DFT results

clean (0001) surface of cobalt, surface Co atom (bonded to 9 Co, and to Si of the adsorbate; level with the adsorbate-free surface's top heavy atom; one of 2 alike) beside the adsorbed product of the step SiMe3* → SiMe2* + Me* (earlier: SiMe3(NMe2) dissociates at its bond to NMe2), 1.19 nm⁻² coverage by r2SCAN ΔSCF on r2SCAN+rVV10 geometries (remark: its lab check passed, but had no case like this; the product may have lower forms; about the mean of a spin-split line) → XPS chemical shift of Co 2p3/2 from the substrate component -0.05 eV, initial-state contribution to the Co 2p3/2 core-level shift relative to the substrate peak -0.15 eV, final-state (screening) contribution to the Co 2p3/2 binding energy shift from the substrate line 0.10 eV